Relaxed structures from a DFT study of C on Si's site near the interface of nitrided SiO2 on the polar faces of 4H-SiC

They can include metastable forms and reference structures, such as a clean host or a free molecule. Learned potentials proposed many of the starting structures, and made any amorphous part.

A periodic cell (C84H3N13O62Si121, charge -3, net moment 1 μB), relaxed in r2SCAN:
283
Lattice="11.0972 0 0 -0.4268 11.089 0 -0.4669 -0.38 26.8402" pbc="T T T"
C 8.005 0.643 0.616
C 2.095 2.154 0.741
Si -0.157 6.431 0.692
N 0.004 0.258 0.826
C 10.097 3.016 0.786
C 1.244 5.079 0.795
C 6.31 6.582 0.782
C 3.21 7.374 0.787
N 9.22 5.849 0.89
N 5.467 9.575 0.93
N 5.023 1.407 0.953
N 7.096 3.631 0.977
N 4.208 4.347 1.001
N 2.455 10.307 1.006
N 8.564 8.732 1.13
C 0.006 8.226 1.167
Si 9.81 1.175 1.312
Si 1.564 0.433 1.379
Si 6.702 1.912 1.37
Si 3.781 2.647 1.379
Si 0.754 3.393 1.414
Si 8.798 4.196 1.412
Si 5.853 4.813 1.447
Si 8.079 7.066 1.439
Si 5 7.904 1.363
Si 7.218 9.985 1.373
Si 4.153 10.781 1.401
Si 2.918 5.565 1.454
Si 1.878 8.658 1.483
C 10.01 8.877 1.735
C 9.683 1.178 3.24
C 10.086 9.294 3.192
C 1.591 0.419 3.292
C 6.724 1.887 3.267
C 3.725 2.626 3.283
C 0.744 3.368 3.29
C 8.839 4.132 3.296
C 5.863 4.861 3.322
C 2.879 5.598 3.321
C -0.103 6.323 3.348
C 7.988 7.045 3.317
C 5.001 7.806 3.265
C 2.029 8.549 3.342
C 7.138 10.047 3.263
C 4.161 10.766 3.293
Si 6.288 0.173 3.908
Si 3.293 0.901 3.912
Si 0.301 1.642 3.888
Si 8.426 2.398 3.892
Si 5.434 3.12 3.911
Si 2.448 3.862 3.916
Si 10.567 4.645 3.891
Si 7.568 5.342 3.945
Si 4.579 6.088 3.928
Si 1.552 6.812 3.916
Si 9.729 7.512 3.909
Si 6.722 8.302 3.898
Si 3.725 9.044 3.926
Si 0.719 9.778 3.887
Si 8.841 10.541 3.865
C 6.284 0.168 5.814
C 3.298 0.901 5.816
C 0.304 1.639 5.795
C 8.417 2.383 5.8
C 5.437 3.12 5.809
C 2.448 3.861 5.812
C 10.549 4.586 5.813
C 7.563 5.342 5.833
C 4.585 6.086 5.822
C 1.603 6.818 5.833
C 9.689 7.569 5.821
C 6.705 8.301 5.806
C 3.728 9.038 5.827
C 0.717 9.766 5.795
C 8.846 10.511 5.78
Si 1.58 0.401 6.408
Si 9.697 1.143 6.404
Si 6.716 1.891 6.428
Si 3.728 2.629 6.423
Si 0.731 3.366 6.412
Si 8.848 4.108 6.42
Si 5.858 4.848 6.438
Si 2.876 5.59 6.43
Si -0.121 6.324 6.404
Si 7.99 7.071 6.435
Si 5.003 7.807 6.441
Si 2.009 8.538 6.432
Si 10.116 9.283 6.427
Si 7.139 10.024 6.419
Si 4.15 10.762 6.44
C 1.587 0.393 8.299
C 9.693 1.133 8.294
C 6.71 1.89 8.326
C 3.735 2.63 8.311
C 0.74 3.362 8.304
C 8.833 4.112 8.304
C 5.851 4.845 8.333
C 2.881 5.584 8.319
C -0.129 6.331 8.304
C 7.985 7.066 8.337
C 4.998 7.8 8.336
C 2.006 8.54 8.338
C 10.121 9.287 8.329
C 7.131 10.018 8.319
C 4.145 10.756 8.339
Si 7.989 0.653 8.947
Si 2.033 2.11 8.905
Si 10.102 2.865 8.887
Si 1.164 5.115 8.909
Si 9.275 5.827 8.948
Si -0.114 -0.078 8.951
Si 5.001 1.395 8.956
Si 7.137 3.618 8.953
Si 4.146 4.351 8.967
Si 6.276 6.569 8.962
Si 3.288 7.306 8.969
Si 0.294 8.045 8.961
Si 8.416 8.796 8.954
Si 5.424 9.52 8.963
Si 2.43 10.26 8.968
C 10.093 2.861 10.742
C 7.988 0.652 10.845
C 2.042 2.098 10.77
C 1.165 5.123 10.779
C -0.106 -0.068 10.862
C 4.996 1.391 10.852
C 7.14 3.621 10.852
C 4.148 4.349 10.88
C 9.274 5.822 10.856
C 6.276 6.567 10.863
C 3.281 7.294 10.877
C 0.281 8.043 10.875
C 8.415 8.802 10.853
C 5.415 9.508 10.868
C 2.424 10.25 10.878
Si 0.733 3.355 11.2
Si 1.602 0.426 11.526
Si 9.705 1.174 11.459
Si 6.704 1.893 11.457
Si 3.697 2.616 11.486
Si 8.871 4.081 11.462
Si 5.864 4.841 11.495
Si 2.842 5.565 11.507
Si -0.115 6.298 11.505
Si 7.993 7.069 11.451
Si 4.983 7.774 11.507
Si 1.987 8.519 11.498
Si 10.122 9.307 11.486
Si 7.12 10.023 11.468
Si 4.135 10.751 11.477
C 0.732 3.331 12.931
C 6.678 1.898 13.332
C 7.997 7.076 13.32
C 9.712 1.192 13.352
C 3.683 2.627 13.393
C 8.9 4.068 13.386
C 5.9 4.845 13.418
C 2.822 5.526 13.435
C 4.968 7.737 13.437
C 1.966 8.511 13.392
C 10.113 9.336 13.402
C 7.113 10.026 13.362
C 4.14 10.726 13.372
C 1.597 0.437 13.502
C -0.127 6.273 13.456
Si 8.402 2.373 13.937
Si 2.218 3.758 13.944
Si -0.373 4.4 13.936
Si 7.659 5.346 13.936
Si 3.686 9.002 13.94
Si 6.251 0.172 13.958
Si 3.329 0.903 14.003
Si 0.349 1.831 13.982
Si 5.41 3.135 14
Si 9.683 7.603 13.953
Si 6.699 8.281 13.985
Si 8.808 10.579 13.965
Si 4.541 5.977 14.066
Si 1.568 6.755 14.077
Si 0.715 9.779 14.082
C 0.742 3.327 15.252
H 6.714 8.271 15.468
O 3.62 0.964 15.647
O 8.37 2.204 15.589
O 7.942 5.475 15.557
O 3.495 8.956 15.572
O 8.538 10.747 15.608
N 6.29 0.411 15.713
O 4.523 5.684 15.716
N 9.518 7.796 15.671
N 5.357 3.096 15.768
N 0.738 9.457 15.839
N 1.631 6.823 15.87
Si 7.909 0.765 16.21
Si 5.037 1.459 16.301
H 0.728 3.314 16.343
Si 2.131 8.464 16.295
Si 8.987 6.349 16.424
Si 4.983 4.483 16.727
O 10.344 5.466 16.731
Si -0.617 8.792 16.701
Si 0.609 6.278 17.165
O 6.129 5.146 17.672
O 8.214 6.827 17.735
O 0.026 7.699 17.738
O 7.902 0.866 17.797
O 2.575 8.475 17.831
O 9.743 9.692 17.833
O 4.885 1.502 17.926
O 3.917 3.926 17.869
Si 6.891 6.303 18.483
O 1.18 5.657 18.573
O 5.949 7.611 18.689
O 0.307 0.627 18.826
Si 4.003 2.581 18.785
O 2.518 1.992 19.042
Si 10.016 10.46 19.22
Si 7.626 0.372 19.3
O 6.056 10.294 19.339
Si 2.468 8.856 19.378
O 2.101 10.43 19.466
Si 1.717 0.736 19.623
Si 5.546 8.785 19.729
O 9.021 -0.23 19.809
O 7.501 5.636 19.808
Si 0.729 6.337 20.009
O 3.957 8.746 19.985
O 1.431 7.824 20.09
O 7.421 1.718 20.171
O 4.657 2.785 20.241
O 10.192 6.143 20.175
O -0.38 9.778 20.55
Si 8.809 5.468 20.749
O 8.961 3.851 20.985
O 6.231 8.345 21.114
O 1.336 0.859 21.207
O 1.371 5.586 21.294
Si 7.929 2.66 21.409
Si 5.147 2.602 21.773
Si 0.157 10.636 21.849
O 6.564 3.374 21.93
O 8.354 6.237 22.076
O 7.517 10.343 22.131
O 5.474 1.07 22.196
Si 6.505 9.142 22.481
O 8.599 1.732 22.553
O 10.443 -0.06 22.776
O 4.001 3.107 22.765
O 1.216 9.881 22.803
Si 1.21 5.66 22.906
Si 8.887 0.203 23.036
O 5.153 9.744 23.102
O -0.35 5.677 23.285
Si 7.58 6.58 23.433
Si 5.221 0.168 23.524
O 1.881 4.35 23.524
O 7.141 8.12 23.512
O 1.912 6.948 23.572
O 6.296 5.627 23.659
O 3.65 0.233 23.783
Si 3.187 3.6 24.069
Si 1.998 10.352 24.161
O 4.364 7.168 24.403
O 8.526 -0.234 24.562
O 8.609 6.463 24.631
Si 9.956 5.613 24.708
O 6.076 0.615 24.831
Si 5.19 5.837 24.82
Si 2.829 7.491 24.787
O 4.195 4.567 24.872
O 2.59 9.066 24.899
O 2.61 2.462 25.034
O 9.539 4.103 25
O 1.496 0.1 25.152
O -0.071 2.084 25.236
O 8.195 2.069 25.378
Si 7.546 0.601 25.588
Si 1.401 1.612 25.746
Si 9.627 2.713 25.793
O -0.297 6.238 25.882
O 5.996 6.08 26.185
O 2.544 6.763 26.194
H 0.998 4.542 26.571

A periodic cell (C84H3N13O62Si121, charge +2), relaxed in r2SCAN:
283
Lattice="11.0972 0 0 -0.4268 11.089 0 -0.4669 -0.38 26.8402" pbc="T T T"
C 7.883 0.741 0.52
C 1.983 2.001 0.697
C 6.314 6.556 0.733
C 3.118 7.317 0.697
C 10.08 2.899 0.772
C 1.228 4.912 0.8
N 8.508 8.988 0.849
N 5.39 9.586 0.848
N 10.237 10.858 0.795
N 4.964 1.387 0.914
N 7.038 3.607 0.957
N 4.169 4.294 0.958
N 9.155 5.733 0.979
C 9.734 9.584 0.977
N 2.456 10.266 0.964
Si -0.198 6.073 1.166
Si 7.055 10.096 1.228
Si 9.575 1.17 1.29
Si 6.62 1.923 1.34
Si 4.97 7.88 1.275
Si 1.627 0.31 1.396
Si 3.73 2.594 1.354
Si 0.733 3.247 1.412
Si 8.707 4.08 1.417
Si 5.813 4.791 1.431
Si 2.896 5.494 1.413
Si 8.067 7.043 1.395
Si 4.152 10.782 1.366
Si 1.946 8.679 1.52
C -0.324 9.075 1.857
C -0.077 6.307 3.115
C 7.153 10.016 3.143
C 9.695 1.105 3.179
C 6.712 1.856 3.227
C 3.716 2.595 3.244
C 8.029 7.085 3.244
C 5.019 7.772 3.185
C 10.313 9.213 3.205
C 4.162 10.735 3.248
C 1.577 0.361 3.26
C 0.749 3.308 3.268
C 8.833 4.068 3.273
C 5.863 4.836 3.288
C 2.888 5.557 3.272
C 2.076 8.512 3.333
Si 10.564 4.559 3.849
Si 6.72 8.294 3.847
Si 8.851 10.472 3.821
Si 6.295 0.146 3.879
Si 3.315 0.881 3.9
Si 0.303 1.599 3.892
Si 8.407 2.342 3.889
Si 5.435 3.095 3.899
Si 2.457 3.825 3.906
Si 7.571 5.319 3.907
Si 4.591 6.062 3.901
Si 1.614 6.775 3.886
Si 9.75 7.466 3.875
Si 3.782 9.009 3.912
Si 0.853 9.747 4.008
C 10.572 4.585 5.741
C 9.73 7.532 5.745
C 6.722 8.276 5.746
C 8.872 10.46 5.715
C 6.305 0.133 5.768
C 3.312 0.872 5.782
C 0.318 1.602 5.768
C 8.434 2.342 5.766
C 5.451 3.092 5.777
C 2.464 3.83 5.78
C 7.578 5.327 5.776
C 4.596 6.063 5.78
C 1.602 6.785 5.774
C 3.752 9.004 5.794
C 0.77 9.744 5.837
Si 1.609 0.388 6.432
Si 9.711 1.103 6.39
Si 6.727 1.858 6.418
Si 3.747 2.604 6.415
Si 0.753 3.341 6.394
Si 8.858 4.086 6.386
Si 5.869 4.824 6.418
Si 2.894 5.558 6.413
Si -0.096 6.297 6.404
Si 8.004 7.047 6.405
Si 5.025 7.776 6.429
Si 2.049 8.498 6.449
Si 10.147 9.251 6.42
Si 7.154 9.989 6.401
Si 4.17 10.73 6.429
C 1.607 0.37 8.29
C 9.709 1.096 8.259
C 6.727 1.86 8.296
C 3.753 2.604 8.284
C 0.752 3.339 8.268
C 8.852 4.087 8.254
C 5.871 4.821 8.297
C 2.898 5.561 8.284
C -0.112 6.307 8.271
C 8.009 7.044 8.29
C 5.02 7.773 8.307
C 2.033 8.503 8.327
C 10.139 9.253 8.297
C 7.152 9.99 8.285
C 4.163 10.729 8.31
Si -0.097 -0.108 8.942
Si 8.005 0.626 8.935
Si 5.018 1.368 8.947
Si 2.054 2.086 8.896
Si 10.113 2.835 8.861
Si 7.154 3.591 8.932
Si 1.184 5.093 8.891
Si 9.29 5.801 8.93
Si 6.298 6.543 8.946
Si 8.433 8.768 8.944
Si 4.166 4.327 8.951
Si 3.314 7.272 8.969
Si 0.314 8.016 8.959
Si 5.443 9.493 8.951
Si 2.454 10.234 8.967
C 2.062 2.071 10.749
C 10.104 2.833 10.706
C 1.183 5.106 10.747
C -0.092 -0.101 10.838
C 8.006 0.63 10.825
C 5.01 1.366 10.833
C 7.158 3.595 10.821
C 9.291 5.799 10.826
C 6.297 6.543 10.835
C 8.432 8.776 10.829
C 5.434 9.483 10.844
C 4.166 4.328 10.853
C 3.3 7.267 10.866
C 0.298 8.015 10.859
C 2.442 10.227 10.868
Si 0.748 3.334 11.16
Si 9.726 1.142 11.443
Si 6.718 1.872 11.448
Si 8.884 4.062 11.442
Si 8.009 7.044 11.445
Si 1.607 0.394 11.512
Si 3.722 2.601 11.472
Si 5.885 4.82 11.485
Si 2.863 5.538 11.502
Si -0.103 6.273 11.499
Si 5.007 7.75 11.503
Si 2.003 8.492 11.501
Si 10.135 9.277 11.488
Si 7.138 9.998 11.463
Si 4.159 10.725 11.473
C 0.749 3.328 12.882
C 9.741 1.169 13.336
C 6.7 1.883 13.312
C 8.014 7.055 13.305
C 7.126 10.008 13.345
C 3.704 2.609 13.375
C 8.917 4.048 13.357
C 5.921 4.829 13.394
C 2.841 5.501 13.437
C -0.112 6.251 13.45
C 4.985 7.722 13.42
C 1.982 8.482 13.381
C 10.126 9.309 13.393
C 4.152 10.71 13.359
C 1.607 0.414 13.495
Si 0.373 1.837 13.907
Si 8.422 2.357 13.933
Si 2.228 3.733 13.901
Si -0.359 4.381 13.912
Si 7.678 5.328 13.934
Si 3.698 8.981 13.944
Si 6.27 0.16 13.958
Si 3.349 0.886 14.016
Si 5.438 3.127 14.001
Si 9.69 7.579 13.973
Si 6.716 8.262 13.981
Si 8.818 10.554 13.956
Si 4.57 5.962 14.066
Si 1.581 6.729 14.105
Si 0.731 9.741 14.085
C 0.749 3.296 15.203
O 7.966 5.446 15.548
H 6.728 8.256 15.461
O 3.649 0.968 15.639
O 8.404 2.194 15.571
O 3.496 8.94 15.566
O 8.565 10.743 15.589
N 6.313 0.413 15.699
O 4.576 5.685 15.704
N 9.511 7.769 15.684
N 5.388 3.105 15.761
N 0.743 9.426 15.83
N 1.643 6.793 15.886
Si 7.935 0.759 16.207
Si 5.066 1.466 16.308
H 0.733 3.269 16.292
Si 2.143 8.439 16.315
Si 8.998 6.31 16.452
Si 5.02 4.497 16.746
O 10.375 5.442 16.719
Si -0.619 8.776 16.712
Si 0.62 6.258 17.212
O 6.125 5.161 17.744
O 0.037 7.692 17.744
O 7.918 0.878 17.787
O 3.902 3.932 17.824
O 8.237 6.743 17.781
O 2.595 8.428 17.844
O 9.742 9.69 17.829
O 4.903 1.523 17.924
Si 6.876 6.347 18.546
O 1.145 5.666 18.658
O 5.962 7.682 18.68
O 0.283 0.639 18.837
Si 3.985 2.598 18.756
O 2.511 1.989 19.001
Si 9.996 10.468 19.216
Si 7.615 0.394 19.289
O 6.027 10.344 19.342
Si 2.473 8.854 19.382
O 2.078 10.42 19.41
Si 1.716 0.734 19.591
Si 5.538 8.834 19.737
O 8.999 -0.227 19.809
O 7.412 5.846 19.987
O 3.953 8.77 20.015
O 10.108 6.246 20.126
Si 0.65 6.402 20.061
O 1.438 7.84 20.129
O 7.399 1.742 20.158
O 4.618 2.847 20.219
O -0.406 9.781 20.555
Si 8.789 5.541 20.78
O 8.902 3.912 20.899
O 6.234 8.424 21.139
O 1.385 0.84 21.195
Si 7.903 2.717 21.359
O 1.078 5.707 21.482
Si 5.105 2.62 21.733
Si 0.169 10.64 21.82
O 6.528 3.371 21.946
O 5.391 1.062 22.117
O 7.533 10.444 22.163
O 8.613 6.139 22.279
O 8.643 1.84 22.519
Si 6.573 9.198 22.491
O 10.489 -0.001 22.787
O 3.958 3.108 22.762
O 1.208 9.852 22.798
Si 8.939 0.32 22.99
Si 1.28 5.817 23.067
O 5.252 9.78 23.227
Si 5.217 0.213 23.476
Si 7.749 6.645 23.523
O 2.407 6.914 23.453
O 7.324 8.188 23.473
O 1.8 4.385 23.585
O 6.41 5.737 23.7
O 3.657 0.221 23.822
Si 3.159 3.658 24.035
O -0.002 6.232 23.983
Si 1.997 10.334 24.125
O 8.575 0.003 24.573
O 6.057 0.839 24.747
O 4.18 4.679 24.786
Si 5.286 5.852 24.837
O 4.573 7.313 24.835
Si 2.975 7.537 24.816
O 8.655 6.611 24.865
O 2.559 9.07 24.946
O 1.473 0.092 25.126
O 2.607 2.53 25.079
O -0.107 2.098 25.204
Si 10.079 5.983 25.204
O 8.179 2.352 25.342
O 9.879 4.387 25.398
Si 7.513 0.854 25.458
Si 1.389 1.618 25.643
Si 9.665 2.842 25.777
O 2.403 6.749 26.142
O 6.128 5.82 26.223
H 0.867 4.489 26.552
O -0.526 6.669 26.652

A periodic cell (C84H3N13O62Si121, charge -4), relaxed in r2SCAN:
283
Lattice="11.0972 0 0 -0.4268 11.089 0 -0.4669 -0.38 26.8402" pbc="T T T"
C 7.943 0.673 0.604
N 11.051 0.303 0.772
C 2.062 2.105 0.773
C 10.072 3.034 0.8
C 1.236 5.067 0.836
C 6.259 6.495 0.798
C 3.281 7.341 0.809
N 8.048 8.695 0.797
N 9.193 5.882 0.915
Si -0.161 6.44 0.854
N 5.335 9.609 0.929
N 5.003 1.419 0.973
N 7.082 3.632 0.989
N 4.179 4.309 1.011
N 2.475 10.325 1.017
C 0.261 8.194 1.233
Si 9.759 1.178 1.297
Si 5.025 7.894 1.341
Si 7.095 9.952 1.266
Si 1.494 0.31 1.429
Si 6.684 1.921 1.367
Si 3.746 2.623 1.391
Si 0.747 3.369 1.422
Si 8.779 4.233 1.412
Si 5.82 4.787 1.449
Si 7.995 7.137 1.354
Si 4.12 10.799 1.419
Si 2.923 5.554 1.459
Si 2.002 8.663 1.479
C -0.092 9.201 2.062
C 9.689 1.173 3.238
C 7.142 10.054 3.232
C 1.605 0.453 3.334
C 6.726 1.892 3.276
C 3.728 2.626 3.306
C 0.743 3.367 3.308
C 8.841 4.134 3.305
C 5.862 4.853 3.334
C 2.891 5.589 3.335
C -0.093 6.321 3.348
C 7.993 7.059 3.285
C 5.038 7.804 3.264
C 10.135 9.245 3.287
C 4.17 10.78 3.326
C 2.129 8.528 3.374
Si 0.779 9.78 3.8
Si 8.869 10.509 3.804
Si 6.31 0.17 3.895
Si 3.3 0.908 3.925
Si 0.308 1.64 3.891
Si 8.43 2.396 3.879
Si 5.439 3.12 3.91
Si 2.452 3.859 3.916
Si 10.572 4.645 3.883
Si 7.573 5.362 3.914
Si 4.594 6.095 3.917
Si 1.581 6.824 3.905
Si 9.718 7.518 3.868
Si 6.752 8.316 3.861
Si 3.779 9.042 3.939
C 6.307 0.171 5.824
C 3.319 0.905 5.841
C 0.316 1.636 5.812
C 8.429 2.383 5.805
C 5.449 3.122 5.822
C 2.459 3.861 5.827
C 10.562 4.585 5.822
C 7.575 5.349 5.827
C 4.599 6.091 5.829
C 1.617 6.82 5.84
C 9.703 7.563 5.813
C 6.726 8.305 5.805
C 0.77 9.765 5.811
C 8.867 10.505 5.763
C 3.765 9.041 5.854
Si 1.6 0.388 6.396
Si 9.708 1.132 6.381
Si 6.731 1.891 6.418
Si 3.742 2.63 6.419
Si 0.741 3.362 6.406
Si 8.857 4.111 6.399
Si 5.874 4.853 6.421
Si 2.889 5.595 6.417
Si -0.11 6.329 6.38
Si 8.01 7.077 6.413
Si 5.031 7.811 6.434
Si 2.035 8.546 6.42
Si 10.156 9.282 6.382
Si 7.165 10.023 6.397
Si 4.174 10.765 6.435
C 1.602 0.395 8.311
C 9.704 1.129 8.295
C 6.725 1.89 8.337
C 3.75 2.632 8.323
C 0.753 3.363 8.321
C 8.844 4.114 8.304
C 5.866 4.846 8.339
C 2.897 5.586 8.325
C -0.116 6.333 8.305
C 7.999 7.066 8.34
C 5.017 7.798 8.35
C 10.138 9.285 8.325
C 7.148 10.019 8.327
C 2.029 8.536 8.357
C 4.162 10.757 8.355
Si -0.1 -0.083 8.93
Si 8.005 0.652 8.936
Si 5.015 1.395 8.95
Si 2.049 2.106 8.895
Si 10.109 2.862 8.869
Si 7.15 3.619 8.941
Si 1.177 5.122 8.892
Si 9.288 5.83 8.93
Si 0.31 8.046 8.944
Si 8.435 8.795 8.937
Si 4.161 4.354 8.954
Si 6.294 6.569 8.954
Si 3.306 7.304 8.962
Si 5.442 9.52 8.954
Si 2.445 10.261 8.959
C 10.098 2.858 10.739
C 2.058 2.094 10.775
C 1.178 5.13 10.774
C -0.098 -0.073 10.861
C 8.001 0.655 10.857
C 5.007 1.391 10.865
C 7.151 3.619 10.858
C 4.16 4.351 10.885
C 9.285 5.822 10.857
C 6.289 6.565 10.87
C 3.294 7.293 10.893
C 0.293 8.041 10.882
C 8.428 8.801 10.856
C 5.428 9.506 10.876
C 2.436 10.253 10.894
Si 0.744 3.358 11.16
Si 9.721 1.166 11.444
Si 8.878 4.086 11.444
Si 8.004 7.069 11.443
Si 1.601 0.418 11.504
Si 6.714 1.894 11.453
Si 3.716 2.622 11.472
Si 5.876 4.843 11.489
Si 2.856 5.564 11.495
Si -0.108 6.3 11.488
Si 4.999 7.772 11.505
Si 1.996 8.519 11.495
Si 10.131 9.304 11.478
Si 7.134 10.02 11.464
Si 4.152 10.748 11.472
C 0.742 3.349 12.894
C 6.694 1.901 13.336
C 8.007 7.077 13.32
C 9.734 1.192 13.362
C 3.694 2.629 13.396
C 8.91 4.069 13.382
C 5.91 4.848 13.422
C 2.829 5.524 13.447
C 4.977 7.741 13.447
C 1.976 8.508 13.398
C 10.12 9.335 13.405
C 7.12 10.027 13.367
C 4.144 10.731 13.378
C 1.598 0.438 13.518
C -0.12 6.274 13.463
Si 0.366 1.86 13.916
Si 8.415 2.378 13.948
Si 2.22 3.758 13.905
Si -0.367 4.405 13.913
Si 7.668 5.349 13.934
Si 3.692 9.003 13.95
Si 6.263 0.176 13.96
Si 3.337 0.905 14.022
Si 5.428 3.139 14.002
Si 9.686 7.604 13.959
Si 6.709 8.281 13.988
Si 8.813 10.575 13.962
Si 4.552 5.978 14.069
Si 1.573 6.755 14.091
Si 0.722 9.768 14.081
C 0.743 3.324 15.217
H 6.729 8.273 15.472
O 8.387 2.207 15.598
O 7.954 5.472 15.556
O 3.493 8.964 15.582
O 8.558 10.758 15.607
N 6.301 0.417 15.714
O 3.632 0.973 15.658
O 4.518 5.676 15.716
N 9.515 7.8 15.676
N 5.368 3.1 15.771
N 0.735 9.458 15.842
N 1.631 6.824 15.881
Si 7.921 0.767 16.217
Si 5.052 1.465 16.312
H 0.729 3.301 16.307
Si 2.129 8.466 16.306
Si 8.988 6.351 16.431
Si 4.988 4.485 16.735
O 10.351 5.468 16.718
Si -0.623 8.796 16.709
Si 0.607 6.282 17.184
O 6.125 5.157 17.677
O 8.211 6.822 17.738
O 0.018 7.703 17.742
O 7.901 0.869 17.799
O 2.567 8.466 17.84
O 9.74 9.698 17.836
O 4.894 1.511 17.931
O 3.908 3.922 17.857
Si 6.883 6.318 18.497
O 1.16 5.659 18.595
O 5.942 7.629 18.68
O 0.295 0.632 18.823
Si 3.993 2.582 18.789
O 2.51 1.979 19.017
Si 10.006 10.467 19.23
Si 7.611 0.38 19.308
O 6.039 10.305 19.326
Si 2.455 8.853 19.391
O 2.087 10.426 19.45
Si 1.706 0.733 19.625
Si 5.539 8.796 19.738
O 9.006 -0.227 19.802
O 7.479 5.662 19.826
Si 0.701 6.337 20.043
O 3.948 8.748 19.986
O 1.416 7.822 20.095
O 7.401 1.732 20.159
O 4.633 2.801 20.239
O 10.161 6.15 20.171
O -0.389 9.789 20.553
Si 8.785 5.478 20.776
O 8.926 3.856 20.977
O 6.233 8.359 21.111
O 1.333 0.861 21.203
O 1.315 5.592 21.332
Si 7.893 2.668 21.415
Si 5.105 2.6 21.785
O 6.524 3.376 21.926
Si 0.144 10.646 21.866
O 8.348 6.232 22.106
O 7.521 10.345 22.124
O 5.442 1.064 22.169
O 8.571 1.737 22.541
Si 6.509 9.146 22.494
O 10.425 -0.029 22.768
O 3.937 3.085 22.752
O 1.198 9.877 22.803
Si 1.185 5.665 22.961
Si 8.866 0.217 23.052
O 5.154 9.754 23.095
O -0.355 5.778 23.381
Si 5.204 0.174 23.52
O 1.802 4.302 23.517
Si 7.565 6.568 23.472
O 7.145 8.116 23.505
O 1.986 6.913 23.574
O 6.274 5.618 23.652
O 3.63 0.223 23.76
Si 3.121 3.574 24.073
Si 1.985 10.343 24.173
O 4.403 7.189 24.441
O 8.489 -0.216 24.562
O 8.569 6.45 24.679
O 6.061 0.663 24.799
O 4.131 4.577 24.817
Si 9.948 5.659 24.818
Si 5.172 5.813 24.83
Si 2.86 7.484 24.817
O 2.595 9.057 24.883
O 2.576 2.433 25.044
O 9.591 4.118 25.017
O 1.475 0.081 25.151
O -0.091 2.061 25.247
O 8.196 2.095 25.354
Si 7.52 0.639 25.6
Si 1.369 1.58 25.791
Si 9.625 2.725 25.814
O -0.351 6.298 26.006
O 5.969 5.953 26.196
O 2.556 6.755 26.207
H 0.956 4.563 26.601
